HSE06 predicts that CsKNa2TeSe in Pm, no. 6 has a mean distance from Te to its 4 nearest neighbours of 3.122 Å and a mean distance from Se to its 4 nearest neighbours of 2.985 Å.
r2SCAN gives HAlTeO5 in C2/c, no. 15 a mean distance from Te to its 4 nearest neighbours of 1.813 Å.
HSE06+D3 gives Zn8Te3Se5 in Cm, no. 8 a mean distance from Te to its 4 nearest neighbours of 2.673 Å and a mean distance from Se to its 4 nearest neighbours of 2.501 Å.
HSE06 gives Cu4Hg2Si2Te5S3 in P1, no. 1 a mean distance from Te to its 4 nearest neighbours of 2.631 Å.
HSE06 predicts that Cd8S6TeSe in Pm, no. 6 has a mean distance from Te to its 4 nearest neighbours of 2.766 Å and a mean distance from Se to its 4 nearest neighbours of 2.640 Å.
HSE06 gives Cd4Hg4TeS7 in P1, no. 1 a mean distance from Te to its 4 nearest neighbours of 2.774 Å.
r2SCAN predicts that Cu4Al4TeSe3S4 in P1, no. 1 has a mean distance from Te to its 4 nearest neighbours of 2.555 Å.
HSE06 gives CuCd2GaTe3S in Cm, no. 8 a mean distance from Te to its 4 nearest neighbours of 2.732 Å and a mean distance from S to its 4 nearest neighbours of 2.462 Å.
PBEsol predicts that Mg2Zn8Se2Te5S3 in Pm has a mean distance from Te to its 4 nearest neighbours of 2.625 Å and a mean distance from S to its 4 nearest neighbours of 2.400 Å.
r2SCAN gives Cu2ZnGeTeSe3 in Cm a mean distance from Te to its 4 nearest neighbours of 2.578 Å and a mean distance from Se to its 4 nearest neighbours of 2.432 Å.
HSE06 gives MgCd2ZnTeS3 in Cm, no. 8 a mean distance from Te to its 4 nearest neighbours of 2.706 Å and a mean distance from S to its 4 nearest neighbours of 2.506 Å.
HSE06 gives Mg6S4TeSe in P1, no. 1 a mean distance from Te to its 4 nearest neighbours of 2.728 Å.
PBEsol predicts that BeZnTeS in Cm, no. 8 has a mean distance from Te to its 4 nearest neighbours of 2.505 Å and a mean distance from S to its 4 nearest neighbours of 2.260 Å.
HSE06 predicts that Cd3Zn2Te5 in Cm, no. 8 has a mean distance from Te to its 4 nearest neighbours of 2.771 Å.